Relaxed structures from a DFT study of these cases:
- NH3 adsorbed on a full inhibitor layer of butanethiol (bound by BuSH → C4H9S* + ½ H2; 6.1 per nm²) on bare W(110)
- the reaction C4H9S* + NH3 → BuSH + NH2* at a full inhibitor layer of butanethiol (bound by BuSH → C4H9S* + ½ H2; 6.1 per nm²) on bare W(110)

They can include metastable forms and reference structures, such as a clean host or a free molecule. Learned potentials proposed many of the starting structures, and made any amorphous part.

A slab (C36H84NS9W84), relaxed in r2SCAN+rVV10 with the first 42 atoms held:
214
Lattice="12.9382 0 0 -5.9863 11.47 0 0 0 30" pbc="T T F"
W 3.862 0.273 6
W 11.586 0.819 6
W 6.373 1.365 6
W 1.159 1.912 6
W 8.883 2.458 6
W 3.669 3.004 6
W -1.545 3.55 6
W 6.179 4.096 6
W 0.965 4.643 6
W 8.69 5.189 6
W 3.476 5.735 6
W -1.738 6.281 6
W 5.986 6.827 6
W 0.772 7.374 6
W 8.497 7.92 6
W 3.283 8.466 6
W -1.931 9.012 6
W 5.793 9.558 6
W 0.579 10.104 6
W -4.635 10.651 6
W 3.09 11.197 6
W 0 0 8.235
W 7.724 0.546 8.235
W 2.51 1.092 8.235
W 10.235 1.639 8.235
W 5.021 2.185 8.235
W -0.193 2.731 8.235
W 7.531 3.277 8.235
W 2.317 3.823 8.235
W 10.042 4.37 8.235
W 4.828 4.916 8.235
W -0.386 5.462 8.235
W 7.338 6.008 8.235
W 2.124 6.554 8.235
W -3.09 7.101 8.235
W 4.635 7.647 8.235
W -0.579 8.193 8.235
W 7.145 8.739 8.235
W 1.931 9.285 8.235
W -3.283 9.832 8.235
W 4.441 10.378 8.235
W -0.772 10.924 8.235
W 3.689 2.987 10.439
W 3.861 0.269 10.457
W 11.587 0.82 10.491
W 6.379 1.356 10.457
W 1.155 1.919 10.48
W 8.875 2.46 10.463
W -1.544 3.551 10.518
W 6.174 4.103 10.459
W 0.966 4.637 10.486
W 8.688 5.19 10.466
W 3.468 5.734 10.477
W -1.755 6.284 10.457
W 5.992 6.825 10.468
W 0.751 7.358 10.482
W 8.485 7.922 10.461
W 3.28 8.454 10.477
W -1.933 9.01 10.463
W 5.787 9.561 10.461
W 0.577 10.094 10.472
W -4.623 10.637 10.453
W 3.094 11.207 10.48
W 7.719 0.553 12.639
W 7.521 3.275 12.621
W 2.349 3.753 12.618
W 10.016 4.385 12.637
W 4.857 4.908 12.636
W -3.101 7.104 12.623
W -0.597 8.197 12.64
W 1.886 9.277 12.64
W -0.771 10.927 12.647
W 6.95 11.423 12.593
W 2.546 1.088 12.652
W 5.025 2.179 12.664
W -0.174 2.742 12.738
W 7.325 6.035 12.694
W 2.145 6.543 12.713
W 4.598 7.628 12.653
W 7.13 8.759 12.662
W -3.287 9.848 12.674
W 4.414 10.323 12.69
W 10.178 1.629 12.761
W -0.446 5.483 12.754
S 11.963 1.2 14.405
S 0.903 4.34 14.435
S 9.014 2.991 14.528
S -1.598 6.899 14.539
S 0.829 10.605 14.489
S 4.465 3.519 14.654
S 3.452 6.863 14.736
S 6.851 7.406 14.71
S -3.765 11.197 14.703
N 4.608 10.093 14.924
H 5.568 10.35 15.141
H 4.507 9.115 15.177
H 3.977 10.659 15.483
H 6.636 3.879 15.718
H -2.172 4.234 15.722
H -3.884 7.749 15.708
H 2.635 8.992 15.71
H 8.392 0.507 15.786
H 6.75 1.147 15.828
H 9.196 5.051 15.8
H -1.574 11.273 15.801
C 7.343 0.234 15.939
C 9.698 4.088 15.909
H 1.559 7.651 15.9
H -0.162 8.371 15.865
H -1.854 8.871 15.884
C 3.428 0.21 16.042
H 3.493 1.301 16.004
C 5.607 4.104 16.009
H 2.403 5.137 16.046
H 5.478 5.19 16.027
C 2.599 7.947 16.005
C -1.185 8.016 15.998
C -0.546 1.597 16.149
H 0.54 1.694 16.118
C 8.033 7.918 16.053
C 1.344 4.903 16.176
H 7.893 8.999 16.158
H -0.993 2.573 16.332
H 0.784 5.831 16.281
H 6.461 11.089 17.003
H 10.877 0.41 17.128
C 11.958 0.584 17.187
H 9.8 2.378 17.205
H 1.665 3.05 17.224
C 9.406 3.401 17.231
H 8.321 3.293 17.342
C 5.201 3.475 17.33
H 8.162 6.194 17.343
H -0.866 6.309 17.276
C 7.701 7.188 17.348
C -1.386 7.274 17.304
H 1.613 10.023 17.256
C 1.121 11.001 17.261
H 5.52 2.426 17.362
H 4.105 3.449 17.391
C 1.137 3.999 17.366
H -2.446 7.028 17.418
H 6.622 7.003 17.397
C 3.087 7.69 17.422
H 5.099 8.475 17.354
H 0.052 10.794 17.377
C -3.098 11.197 17.38
H -4.182 11.362 17.41
H 0.08 3.764 17.503
H 3.425 6.649 17.496
H -2.971 10.111 17.459
H 3.893 9.642 17.873
C 4.192 8.589 17.958
H 2.232 7.769 18.106
H 8.69 0.518 18.33
C 9.976 4.127 18.446
H -1.869 4.169 18.367
H 9.646 5.169 18.437
H 0.173 8.268 18.397
H 4.608 0.334 18.541
C 7.617 0.33 18.456
H 7.144 1.317 18.471
H 3.306 1.492 18.526
C 5.738 4.229 18.541
H 6.825 4.336 18.464
H 5.343 5.252 18.515
C -0.897 8.064 18.514
H -3.769 8.258 18.522
H -1.382 9.047 18.532
C 3.517 0.418 18.586
C 12.31 1.084 18.586
H 0.449 1.275 18.636
C 1.648 4.676 18.64
H 2.73 4.829 18.564
C 8.118 7.96 18.597
H 7.553 8.901 18.625
H 11.828 2.053 18.744
H 1.209 5.677 18.715
C 4.473 8.247 19.416
H 4.689 7.181 19.522
H 6.455 10.644 19.59
C 11.907 0.121 19.689
H 4.85 11.369 19.652
H 9.882 2.426 19.797
C 9.569 3.473 19.76
H -0.672 6.356 19.835
C -1.147 7.341 19.831
H 5.318 8.8 19.825
H 1.878 10.105 19.783
C 1.388 11.083 19.778
H 5.782 2.556 19.926
H 1.776 2.886 19.867
H 8.483 3.491 19.885
C 5.373 3.568 19.864
C 1.327 3.882 19.899
H 8.518 6.282 19.917
C 7.899 7.181 19.888
H 0.32 10.915 19.945
C -2.974 11.335 19.912
H 4.288 3.487 19.976
H 0.248 3.751 20.019
H 6.861 6.86 19.982
H -2.215 7.188 19.998
H 3.6 8.461 20.038
H -2.731 10.274 20.016
H -4.061 11.426 19.988
H 7.76 0.186 20.624
H 10.013 3.985 20.617
H 12.131 0.529 20.677
H 5.755 4.135 20.716
H -0.753 7.905 20.679
H 3.452 0.393 20.762
H 1.703 4.388 20.791
H 8.145 7.782 20.766

A slab (C36H84NS9W84), relaxed in r2SCAN+rVV10 with the first 42 atoms held:
214
Lattice="12.9382 0 0 -5.9863 11.47 0 0 0 30" pbc="T T F"
W 3.862 0.273 6
W 11.586 0.819 6
W 6.373 1.365 6
W 1.159 1.912 6
W 8.883 2.458 6
W 3.669 3.004 6
W -1.545 3.55 6
W 6.179 4.096 6
W 0.965 4.643 6
W 8.69 5.189 6
W 3.476 5.735 6
W -1.738 6.281 6
W 5.986 6.827 6
W 0.772 7.374 6
W 8.497 7.92 6
W 3.283 8.466 6
W -1.931 9.012 6
W 5.793 9.558 6
W 0.579 10.104 6
W -4.635 10.651 6
W 3.09 11.197 6
W 0 0 8.235
W 7.724 0.546 8.235
W 2.51 1.092 8.235
W 10.235 1.639 8.235
W 5.021 2.185 8.235
W -0.193 2.731 8.235
W 7.531 3.277 8.235
W 2.317 3.823 8.235
W 10.042 4.37 8.235
W 4.828 4.916 8.235
W -0.386 5.462 8.235
W 7.338 6.008 8.235
W 2.124 6.554 8.235
W -3.09 7.101 8.235
W 4.635 7.647 8.235
W -0.579 8.193 8.235
W 7.145 8.739 8.235
W 1.931 9.285 8.235
W -3.283 9.832 8.235
W 4.441 10.378 8.235
W -0.772 10.924 8.235
W 3.693 2.991 10.443
W 5.793 9.56 10.449
W 3.859 0.269 10.457
W 11.592 0.822 10.488
W 6.381 1.358 10.456
W 1.154 1.915 10.479
W 8.875 2.461 10.461
W -1.541 3.554 10.519
W 6.169 4.107 10.47
W 0.97 4.635 10.48
W 8.688 5.19 10.466
W 3.469 5.733 10.487
W -1.755 6.283 10.46
W 5.988 6.824 10.476
W 0.75 7.354 10.481
W 8.488 7.92 10.464
W 3.274 8.454 10.472
W -1.931 9.011 10.462
W 0.574 10.096 10.469
W -4.622 10.636 10.455
W 3.095 11.205 10.475
W 7.72 0.556 12.633
W 7.524 3.278 12.626
W 2.337 3.75 12.607
W 10.009 4.384 12.643
W -3.1 7.107 12.626
W 4.619 7.644 12.641
W -0.6 8.196 12.638
W 1.882 9.262 12.632
W -0.765 10.922 12.646
W 6.931 11.416 12.599
W 2.546 1.09 12.65
W 10.181 1.647 12.739
W 5.026 2.172 12.661
W -0.168 2.748 12.743
W 4.845 4.896 12.691
W 7.326 6.031 12.687
W 2.13 6.56 12.72
W 7.129 8.763 12.673
W -3.286 9.846 12.672
W 4.392 10.326 12.662
W -0.447 5.483 12.762
S 11.994 1.213 14.408
S 0.918 4.335 14.435
S 9.027 2.981 14.534
S -1.54 6.852 14.532
S 0.842 10.603 14.491
S 3.619 6.637 14.646
S 4.496 3.423 14.691
S 6.88 7.409 14.711
S -3.761 11.186 14.694
N 4.288 10.389 14.884
H 3.461 9.914 15.219
H 4.24 11.362 15.165
H 5.114 9.962 15.29
H -2.159 4.213 15.741
H -3.848 7.559 15.748
H -1.542 11.339 15.723
H 8.303 0.586 15.831
H 6.687 3.583 15.775
H 0.223 7.921 15.821
H 6.61 1.083 15.89
C 9.717 4.043 15.942
H 9.193 5 15.874
H 2.741 8.482 15.94
H -1.295 8.833 15.895
C 3.441 0.169 16.032
C 7.281 0.223 15.97
C 5.689 3.945 16.03
H 5.7 5.039 15.999
C -0.855 7.837 15.985
C 8.088 7.873 16.045
H 3.418 1.262 16.084
H 0.594 1.515 16.149
H 2.485 4.934 16.074
C 3.568 7.788 16.115
H 4.531 8.296 16.078
H 8.077 8.966 16.083
C -0.495 1.457 16.18
C 1.401 4.868 16.176
H 0.99 5.874 16.248
H -0.907 2.429 16.44
H 6.434 10.887 16.873
H 10.89 0.266 17.104
C 11.979 0.385 17.146
H 9.954 2.337 17.228
H 1.455 3.002 17.231
C 9.462 3.317 17.25
H 1.687 9.987 17.222
H 8.391 3.103 17.334
H -0.845 6.122 17.287
C -1.212 7.154 17.292
C 1.124 10.928 17.267
C -2.987 11.013 17.346
H 5.333 2.34 17.419
C 5.19 3.425 17.368
H 4.104 3.578 17.431
H -0.064 3.873 17.406
C 1.02 3.998 17.351
H 7.895 6.2 17.394
H -2.302 7.076 17.371
H 6.524 7.277 17.387
C 7.622 7.262 17.358
H -2.701 9.954 17.372
H 0.073 10.639 17.378
H -4.084 11.015 17.392
H 4.036 6.217 17.508
C 3.429 7.129 17.469
H 2.395 6.826 17.637
H 8.635 0.476 18.389
H -1.929 4.262 18.415
H 0.436 7.936 18.439
H 4.627 0.327 18.53
C 7.565 0.258 18.485
H 7.064 1.233 18.486
H 6.937 3.999 18.498
C 9.93 4.087 18.482
H 9.47 5.081 18.486
H 5.647 5.169 18.542
C -0.658 7.883 18.513
H 4.921 8.312 18.468
H -1.002 8.923 18.501
H 3.33 9.032 18.473
H 7.821 9.034 18.544
C 3.535 0.265 18.578
C 12.364 0.753 18.577
H 3.183 1.304 18.557
C 5.849 4.092 18.572
H 2.591 4.71 18.647
H -3.697 8.03 18.564
C 8.148 7.989 18.59
C 3.858 8.077 18.587
H 0.517 0.814 18.654
C 1.504 4.589 18.676
H 11.994 1.761 18.79
H 1.092 5.596 18.795
H 6.209 10.237 19.442
H 4.739 11.2 19.564
C 5.831 11.248 19.61
H 10.068 2.372 19.811
H 1.545 2.736 19.809
C 9.606 3.363 19.784
C -1.061 7.228 19.829
H 1.805 10.036 19.83
C 1.31 11.01 19.802
H 8.528 3.222 19.899
C 5.37 3.512 19.897
C 1.117 3.74 19.878
H -0.728 6.188 19.874
C 7.686 7.356 19.895
H -2.489 10.05 19.949
H 0.24 10.835 19.943
C -2.872 11.072 19.884
H 5.611 2.447 19.972
H 0.032 3.63 19.955
H 4.285 3.605 19.997
H 8.032 6.321 19.976
H -2.147 7.225 19.95
H 6.594 7.337 19.957
C 3.599 7.509 19.976
H -3.961 11.014 19.963
H 4.109 6.551 20.109
H 2.531 7.335 20.134
H 12.097 0.074 20.624
H 7.655 0.122 20.654
H 9.964 3.922 20.651
H 5.829 4.019 20.749
H -0.631 7.754 20.684
H 3.484 0.153 20.752
H 1.473 4.191 20.807
H 8.06 7.903 20.764
H 3.947 8.186 20.759

A slab (C36H81S9W84), relaxed in r2SCAN+rVV10 with the first 42 atoms held:
210
Lattice="12.9382 0 0 -5.9863 11.47 0 0 0 30" pbc="T T F"
W 3.862 0.273 6
W 11.586 0.819 6
W 6.373 1.365 6
W 1.159 1.912 6
W 8.883 2.458 6
W 3.669 3.004 6
W -1.545 3.55 6
W 6.179 4.096 6
W 0.965 4.643 6
W 8.69 5.189 6
W 3.476 5.735 6
W -1.738 6.281 6
W 5.986 6.827 6
W 0.772 7.374 6
W 8.497 7.92 6
W 3.283 8.466 6
W -1.931 9.012 6
W 5.793 9.558 6
W 0.579 10.104 6
W -4.635 10.651 6
W 3.09 11.197 6
W 0 0 8.235
W 7.724 0.546 8.235
W 2.51 1.092 8.235
W 10.235 1.639 8.235
W 5.021 2.185 8.235
W -0.193 2.731 8.235
W 7.531 3.277 8.235
W 2.317 3.823 8.235
W 10.042 4.37 8.235
W 4.828 4.916 8.235
W -0.386 5.462 8.235
W 7.338 6.008 8.235
W 2.124 6.554 8.235
W -3.09 7.101 8.235
W 4.635 7.647 8.235
W -0.579 8.193 8.235
W 7.145 8.739 8.235
W 1.931 9.285 8.235
W -3.283 9.832 8.235
W 4.441 10.378 8.235
W -0.772 10.924 8.235
W 3.856 0.276 10.447
W 3.689 2.995 10.445
W 8.69 5.203 10.439
W -1.928 9.01 10.449
W 11.582 0.819 10.498
W 6.384 1.342 10.451
W 1.165 1.914 10.488
W 8.886 2.473 10.467
W -1.55 3.554 10.5
W 6.184 4.1 10.47
W 0.972 4.638 10.481
W 3.477 5.736 10.507
W -1.753 6.287 10.455
W 5.985 6.83 10.476
W 0.755 7.361 10.478
W 8.485 7.924 10.453
W 3.274 8.447 10.47
W 5.791 9.56 10.496
W 0.579 10.097 10.461
W -4.628 10.654 10.451
W 3.105 11.212 10.498
W 7.721 0.575 12.648
W 2.511 1.093 12.622
W 5.013 2.158 12.645
W -0.196 2.7 12.594
W 7.519 3.261 12.577
W 4.862 4.888 12.64
W -3.094 7.101 12.62
W -0.588 8.208 12.635
W 7.162 8.738 12.613
W -3.284 9.825 12.633
W 4.394 10.275 12.629
W -0.791 10.919 12.633
W 2.355 3.783 12.741
W 10.033 4.366 12.654
W 7.34 5.981 12.655
W 2.113 6.6 12.669
W 1.895 9.294 12.653
W -0.405 5.492 12.76
W 4.641 7.604 12.81
W 6.949 11.442 12.755
W 10.16 1.664 12.87
S 0.661 4.082 14.421
S 11.205 0.146 14.454
S -1.554 6.879 14.479
S 6.555 7.363 14.525
S 0.767 10.608 14.469
S -4.134 11.109 14.526
S 4.197 3.417 14.554
S 3.306 6.787 14.749
S 10.161 3.334 14.824
H 7.828 2.858 15.141
H 3.726 0.565 15.739
C 8.553 3.453 15.719
H 8.261 4.506 15.659
H 2.49 8.888 15.706
H 6.119 4.113 15.821
H 8.378 8.256 15.825
H 6.609 1.059 15.892
H -1.521 8.801 15.903
C 7.082 0.086 16.05
C 2.666 0.479 15.996
H 2.239 1.485 16.04
C 5.053 4.164 16.043
C -1.118 7.793 16.041
C 3.182 8.112 16.04
C 7.3 8.21 16.011
H 6.906 9.229 16.006
H 8.166 0.221 16.091
H 4.748 5.213 16.06
H -0.026 7.857 16.064
H 4.182 8.552 16.079
H -0.155 0.404 16.191
C 11.703 0.556 16.187
H 11.499 1.628 16.249
C 1.028 4.611 16.161
H 2.117 4.643 16.207
H 0.655 5.635 16.209
H -0.658 3.707 17.135
H -2.79 7.03 17.146
H 9.146 2.017 17.214
H 0.789 2.714 17.155
C 8.613 2.974 17.161
C 0.431 3.746 17.247
H 7.362 6.437 17.213
C -1.699 7.084 17.248
H -3.058 10.189 17.201
H -0.535 10.731 17.18
H 3.956 11.322 17.222
H 5.062 2.417 17.302
C 4.677 3.443 17.321
H -1.35 6.045 17.267
H 5.857 7.32 17.328
C 6.945 7.45 17.273
H 0.955 9.817 17.306
H 5.304 10.203 17.263
C 0.554 10.836 17.27
C -3.567 11.159 17.268
C 5.046 11.265 17.309
H 3.586 3.351 17.389
H 1.718 7.306 17.409
C 2.799 7.489 17.375
H -4.634 10.924 17.357
H 7.589 2.762 17.492
H 3.267 6.499 17.46
H 10.294 4.118 17.877
H 8.759 4.941 18.008
C 9.241 3.964 18.135
C 2.87 0.431 18.523
H 3.949 0.611 18.476
H 6.446 1.098 18.542
H 2.406 1.425 18.535
H 6.282 4.291 18.485
C 7.44 8.139 18.539
H 8.526 8.28 18.478
H 4.299 8.472 18.546
H -1.702 8.804 18.538
H 2.776 9.323 18.516
C 6.886 0.095 18.566
H 7.969 0.253 18.61
C 11.486 0.399 18.638
H 11.217 1.461 18.644
C 5.194 4.179 18.556
C 0.81 4.309 18.618
H 4.793 5.199 18.552
C -1.331 7.773 18.557
H -0.24 7.855 18.628
C 3.215 8.322 18.581
H 7.015 9.149 18.59
H 12.582 0.375 18.678
H 1.904 4.344 18.699
H 0.477 5.351 18.679
C 9.109 3.515 19.585
H -0.861 3.498 19.739
H -2.962 6.961 19.736
H 0.577 2.479 19.765
H 9.602 2.553 19.75
C 0.232 3.516 19.781
H -1.471 6.03 19.84
H 7.511 6.36 19.78
C -1.874 7.045 19.779
C 7.083 7.366 19.802
H -3.022 10.161 19.825
H -0.647 10.689 19.814
C 0.436 10.832 19.817
C -3.466 11.16 19.808
H 5.242 2.477 19.909
H 8.057 3.39 19.859
C 4.826 3.487 19.862
H 6 7.256 19.9
C 2.833 7.667 19.901
H 0.896 9.843 19.887
H 5.239 10.139 19.929
H -4.548 11.033 19.906
H 3.838 11.207 19.874
C 4.931 11.186 19.874
H 3.741 3.397 19.966
H 3.3 6.682 19.996
H 1.752 7.52 19.973
H 9.549 4.239 20.275
H 2.876 0.228 20.689
H 0.522 3.95 20.74
H 5.199 4.042 20.726
H -1.614 7.564 20.705
H 7.452 7.868 20.7
H 0.696 11.386 20.722
H 11.259 0.212 20.785
H 3.145 8.27 20.757

A slab (C32H74NS8W84), relaxed in r2SCAN+rVV10 with the first 42 atoms held:
199
Lattice="12.9382 0 0 -5.9863 11.47 0 0 0 30" pbc="T T F"
W 3.862 0.273 6
W 11.586 0.819 6
W 6.373 1.366 6
W 1.159 1.912 6
W 8.883 2.458 6
W 3.669 3.004 6
W -1.545 3.55 6
W 6.18 4.096 6
W 0.966 4.643 6
W 8.69 5.189 6
W 3.476 5.735 6
W -1.738 6.281 6
W 5.986 6.827 6
W 0.772 7.374 6
W 8.497 7.92 6
W 3.283 8.466 6
W -1.931 9.012 6
W 5.793 9.558 6
W 0.579 10.104 6
W -4.635 10.651 6
W 3.09 11.197 6
W 0 0 8.235
W 7.724 0.546 8.235
W 2.51 1.092 8.235
W 10.235 1.639 8.235
W 5.021 2.185 8.235
W -0.193 2.731 8.235
W 7.531 3.277 8.235
W 2.317 3.823 8.235
W 10.042 4.37 8.235
W 4.828 4.916 8.235
W -0.386 5.462 8.235
W 7.338 6.008 8.235
W 2.124 6.554 8.235
W -3.09 7.1 8.235
W 4.635 7.647 8.235
W -0.579 8.193 8.235
W 7.145 8.739 8.235
W 1.931 9.285 8.235
W -3.283 9.832 8.235
W 4.442 10.378 8.235
W -0.772 10.924 8.235
W 3.848 0.275 10.439
W 3.692 3.001 10.44
W 11.581 0.819 10.481
W 6.386 1.356 10.483
W 1.152 1.904 10.481
W 8.872 2.454 10.472
W -1.536 3.57 10.482
W 6.183 4.109 10.481
W 0.976 4.641 10.468
W 8.697 5.182 10.455
W 3.476 5.739 10.482
W -1.737 6.304 10.462
W 5.993 6.822 10.479
W 0.752 7.366 10.495
W 8.485 7.915 10.458
W 3.286 8.448 10.462
W -1.926 9.01 10.462
W 5.799 9.569 10.483
W 0.583 10.106 10.464
W -4.637 10.646 10.463
W 3.087 11.191 10.48
W 2.506 1.107 12.619
W 10.284 1.646 12.643
W 4.956 2.179 12.628
W 2.304 3.807 12.614
W 10.037 4.336 12.603
W -3.093 7.105 12.612
W 1.92 9.307 12.64
W -3.294 9.82 12.625
W -0.797 10.951 12.631
W 7.675 0.559 12.727
W -0.226 2.729 12.658
W 7.6 3.286 12.672
W 4.838 4.898 12.692
W 7.346 5.962 12.694
W 2.138 6.581 12.687
W 4.636 7.628 12.692
W -0.581 8.228 12.689
W 7.132 8.719 12.665
W 4.411 10.287 12.652
W 6.951 11.449 12.749
W -0.378 5.499 12.781
S 11.127 0.226 14.436
N 7.701 2.008 14.376
S 0.765 4.098 14.424
S -1.563 6.804 14.472
S 0.656 10.331 14.474
S -4.154 11.089 14.508
S 4.455 3.458 14.676
S 3.499 6.707 14.692
S 6.811 7.345 14.667
H 6.879 1.939 14.966
H 8.53 2.107 14.957
H 3.777 0.471 15.632
H 6.656 3.87 15.719
H -3.963 7.656 15.742
H 2.735 8.754 15.77
C 2.72 0.498 15.915
H 2.395 1.541 15.903
C 5.619 4.043 16.017
C 7.951 7.9 16.029
C 3.495 8.01 16.021
H 4.48 8.483 15.961
H 6.404 0.574 16.133
H 5.463 5.124 16.056
C -1.074 7.5 16.122
H 0.016 7.595 16.091
H -1.509 8.504 16.127
H 7.86 8.988 16.066
C 11.785 0.1 16.162
H -0.398 0.888 16.219
C 1.201 4.504 16.183
H 2.294 4.489 16.182
H 6.299 10.599 16.182
C 0.988 11.113 16.155
H 2.055 11.346 16.154
H 0.869 5.534 16.316
H 0.975 2.557 17.072
H 10.219 1.183 17.163
H -0.468 3.551 17.171
C 0.626 3.582 17.236
H -1.171 5.642 17.203
H -2.653 6.57 17.242
H -3.224 10.225 17.163
H 4.03 10.9 17.181
C -3.546 11.272 17.23
C 10.757 0.232 17.263
H 5.384 2.299 17.263
C 5.236 3.384 17.328
C -1.562 6.661 17.285
C 7.509 7.266 17.337
H -0.498 10.116 17.344
H 7.822 6.215 17.367
H 3.901 6.44 17.427
H 6.411 7.249 17.369
C 3.283 7.347 17.372
H 1.07 9.323 17.364
C 0.581 10.303 17.365
H -4.627 11.244 17.413
H 4.159 3.524 17.492
H 2.244 7.004 17.462
H 4.21 0.447 18.276
C 3.124 0.47 18.419
H 2.851 1.531 18.448
H 7.065 3.733 18.415
C 5.994 3.937 18.53
H 5.895 5.028 18.541
H 4.667 8.574 18.466
H 7.695 9.053 18.508
H 3.015 9.151 18.522
C 11.457 0.172 18.622
H 6.454 0.581 18.61
H 12.238 0.939 18.639
C 1.064 4.059 18.622
C -1.147 7.268 18.623
H -3.826 8.037 18.559
C 8.017 8.007 18.568
C 3.624 8.243 18.557
C 0.95 11.067 18.636
H 2.025 11.268 18.624
H 2.16 4.088 18.657
H -0.053 7.351 18.657
H -1.521 8.297 18.68
H 5.988 10.68 18.712
H 0.737 5.096 18.759
H 9.957 1.293 19.721
H 0.927 2.178 19.694
H -0.554 3.135 19.737
H -2.942 10.216 19.736
C -3.227 11.272 19.739
C 10.529 0.366 19.813
C 0.537 3.197 19.76
C 5.489 3.366 19.85
H -1.267 5.447 19.796
H -2.737 6.417 19.824
C -1.646 6.471 19.819
H 5.593 2.278 19.878
H 7.814 6.342 19.947
H 4.043 6.634 19.948
H 6.429 7.428 19.923
C 7.521 7.392 19.869
C 3.418 7.53 19.887
C 0.572 10.342 19.919
H 3.829 11.013 19.899
H -4.306 11.312 19.912
H 4.428 3.595 19.989
H 2.379 7.209 20
H 1.057 9.364 19.977
H -0.507 10.179 19.976
H 3.254 0.283 20.585
H 11.093 0.413 20.747
H 0.828 3.601 20.732
H 6.034 3.776 20.703
H 7.916 7.917 20.742
H 3.665 8.17 20.737
H -1.33 6.924 20.761
H 0.87 10.914 20.8
